First-principles data

Calculations on MgZr2Cu (P4mm) with r2SCAN yield a total magnetic moment per atom of 0.0 μB/atom.
With HSE06, we obtain for mullite-type Bi2Fe4O9 a total magnetic moment per atom of 0.0 μB/atom.